Simulation summary

Compound & Symmetry & System & experiment & Functional & Remark & Result \\
\hline
La3Co2Ni4 (010) surface & C2/m, #12 & 4.0 Å thick film & - & HSE & - & work function 3.06 eV \\
AgZn2AlS4 & I-42m, #121 & - & - & CAM-B3LYP & - & mean atomic volume 20.8 Å³ per atom \\
D022 TiAl3 & I4/mmm & Sc substituting for Al (site 1 of 2), 1 in 27 & - & PET-OMat-S (machine-learned potential) & - & energy of substitution 0.42 eV \\
Mg2YCu2Ge2 & R-3m, #166 & - & - & GGA-PBEsol & - & compression modulus 79 GPa \\
Mg2MnI6 & P-31m, #162 & sheet, 2 monolayers & - & SCAN+rVV10 & - & ionization energy 6.20 eV \\
Hf6C & P-31m, #162 & neutral vacancy on the Hf sublattice, carbon-rich, 28 atoms/cell & - & r²SCAN+SOC & doubtful: it includes the strain energy of another functional's geometry & energy of formation 3.50 eV \\
NaLiTe & P-62m, #189 & - & - & SevenNet-0 (machine-learned potential) & - & second-order elastic constant C44 10.04 GPa; polycrystalline Poisson's ratio ν (Hill average) 0.276 \\
hcp Hf (0001) surface & P63/mmc, #194 & 10.0 Å thick film & - & r²SCAN & - & N(E) within ~0.2 eV of EF 1.231 states/eV per atom \\
ScBr3 & R-3 & sheet, 4 layers & - & rVV10 & - & ionization energy 7.20 eV \\
LaAuAsH & P3m1, #156 & substitutional Se impurity at the As site, 1/8 substitution & - & HSE & - & computed max. energy gap near EF 0.626 eV; computed ε(lowest unoccupied) − ε(highest occupied) 0.000 eV \\
Zr2V3Mn & R-3m, #166 & substitutional Ti impurity at the Zr site, 1/8 substitution & - & mTASK & - & N(E) within ~0.4 eV of EF 0.957 states/eV per atom \\
Y4CS3 (100) surface & I4/mmm, #139 & 8.1 Å thick film & - & GGA-PBEsol & doubtful & N(E) within ~0.2 eV of EF 0.240 states/eV per atom \\
Ti3VS8 & Immm, #71 & - & - & GGA-PBEsol & - & mean atomic volume 18.4 Å³ per atom \\
Ca2MgAsSb & Cmc21 & (100) surface, 6.6 Å film & - & MS0 & - & ionization energy 3.88 eV \\
CaNiGe (100) surface & P4/nmm, #129 & 6.2 Å thick film & - & HISS & - & N(E) within ~0.2 eV of EF 0.358 states/eV per atom \\
MgCd4S3Te2 & I-4m2 & - & - & TM & - & computed Eg 1.05 eV \\
GeSb2Se2Te2 & R-3m, #166 & - & - & MACE-MPA-0 (machine-learned potential) & - & compression modulus 44 GPa \\
Y3PtAl3Ge2 & P-62m & neutral Al-on-Ge antisite, 27-atom cell, from the pure elements & - & GGA-PBEsol & - & energy of formation 0.81 eV \\
SrCaGe & P4/nmm, #129 & - & - & r²SCAN & - & effective mass of electrons 0.37 m₀ \\
Ba2CaRuO6 & Fm-3m, #225 & substitutional Cd impurity at the Ca site, 1/4 substitution & - & HSE & not the ground state & net magnetic moment of the simulation cell (spin only) 8 μ_B; maximum local spin moment 1.394 μ_B \\
SrIrRhO6 & P312, #149 & - & - & PBEsol+SOC & - & magnetic moment 0.01 μB per atom \\
OsRu2Pd4 & C2/m, #12 & - & - & PET-MAD-S 1.6 (machine-learned potential) & - & arithmetic mean of the Voigt and Reuss shear moduli 95.63 GPa; E_Hill 249.9 GPa; frequency of the highest optical mode at Γ in the computed cell 229.3 cm^-1; Os3Pd4–Ru3Pd4 mixing energy (C2/m endmembers as reference) 4.895 meV atom⁻¹; polycrystalline Poisson's ratio ν (Hill average) 0.306; longitudinal sound velocity vl (polycrystalline) 5.020 km s⁻¹ \\
KTaO3 & Pm-3m & S substituting for O, 1 in 24 & undoped KTaO3 (perovskite, Pm-3m): band gap = 3.5 eV & GW (G0W0@r²SCAN) & - & computed max. energy gap near EF 3.077 eV; computed ε(lowest unoccupied) − ε(highest occupied) 3.077 eV \\
Mn2Fe2PdNi & Amm2, #38 & - & - & MACE-MPA-0 (machine-learned potential) & - & mean atomic volume 12.7 Å³ per atom \\